Simulation summary

InPCl6 (space group P312) by vdW-DF-cx => bulk elastic modulus 14 GPa
TiMo2GaC2 (space group P63/mmc, No. 194) by PET-OMAD-S (machine-learned potential) => bulk elastic modulus 212 GPa
MgCuSi (space group P4/nmm, No. 129) by PET-OMAD-S (machine-learned potential) => bulk elastic modulus 80 GPa
Hf2C (space group R-3m, No. 166) by DFT (r2SCAN) => bulk elastic modulus 141 GPa
Ba2InSn3 (space group Cm, No. 8) by PET-OMat-S (machine-learned potential) => bulk elastic modulus 30 GPa
Ba2SrO3 (space group Immm) by BEEF-vdW => bulk elastic modulus 70 GPa
K3H2Br (space group P-3m1, No. 164) by DFT (PBEsol) => bulk elastic modulus 14 GPa
WAlS3O (space group P-1, No. 2) by DFT (PBEsol) => bulk elastic modulus 58 GPa
Li3POSe3 (space group Cm, No. 8) by DFT (PBEsol) => bulk elastic modulus 29 GPa
MgHg2Zn3S6 (space group P3m1, No. 156) by MACE-MPA-0+D3(BJ) (machine-learned potential) => bulk elastic modulus 65 GPa
LiAgTaNbO6 (space group R3) by DFT (LDA) => bulk elastic modulus 152 GPa
V7Ge (space group Pm-3) by MACE-MPA-0 (machine-learned potential) => bulk elastic modulus 138 GPa
Mo2RuAl3 (space group P63/mmc, No. 194) by MACE-MPA-0 (machine-learned potential) => bulk elastic modulus 181 GPa
K3ScCl6 (space group R-3, No. 148) by MACE-MPA-0 (machine-learned potential) => bulk elastic modulus 16 GPa
SrCaNBr (space group P2/m, No. 10) by PET-OMAD-S (machine-learned potential) => bulk elastic modulus 51 GPa
NaHgSb (space group P4/nmm, No. 129) by PET-OMat-S (machine-learned potential) => bulk elastic modulus 23 GPa
Fe6CoNi2Si3 (space group Imm2, No. 44) by DFT (PBEsol) => bulk elastic modulus 223 GPa
ordered BeTe0.5Se0.5 (space group Cmmm, No. 65) by GFN1-xTB (tight binding) => bulk elastic modulus 80 GPa
hexagonal close-packed elemental sodium by DFT (PBEsol) => bulk elastic modulus 8 GPa [experimental value: Na (Im-3m): bulk modulus = 6.4 GPa (298 K, isothermal)]
SnHfO3 (space group P21/m) by PET-OMat-S (machine-learned potential) => bulk elastic modulus 79 GPa
Y2Fe2BC (space group Imma) by PET-OMat-S (machine-learned potential) => bulk elastic modulus 79 GPa
Pb3S2Se (space group Cmcm, No. 63) by PET-OMAD-S (machine-learned potential) => bulk elastic modulus 52 GPa
Nb2P3 (space group P-6m2, No. 187) by MACE-MPA-0 (machine-learned potential) => bulk elastic modulus 159 GPa
V5Pt3 (space group P-4m2) by PET-MAD-S 1.6 (machine-learned potential) => bulk elastic modulus 223 GPa
HfSnS2Se2 (space group P-3m1, No. 164) by rev-vdW-DF2 => bulk elastic modulus 35 GPa
SrAgAuAl3 (space group P63/mmc) by PET-OMAD-S (machine-learned potential) => bulk elastic modulus 78 GPa
Ca2YAgSe4 (space group P2/m, No. 10) by DFT (PBEsol) => bulk elastic modulus 60 GPa
Cd5S2SeTe2 (space group I-4m2, No. 119) by DFT (PBEsol) => bulk elastic modulus 50 GPa
BaAu2In (space group R-3m, No. 166) by PET-OMat-S (machine-learned potential) => bulk elastic modulus 45 GPa
AgRhCuSi (space group F-43m, No. 216) by hybrid DFT (HSE06) => bulk elastic modulus 175 GPa
Rb2K2BeAsP (space group R3m, No. 160) by DFT (PBEsol) => bulk elastic modulus 17 GPa
Ta2MoC2Si (space group I4mm, No. 107) by DFT (PBEsol) => bulk elastic modulus 226 GPa